First-principles data

## SrZn$_3$Sn$_2$ (C2/m, #12)
DFT (r2SCAN) results
states at the Fermi level: 0.26 per eV per atom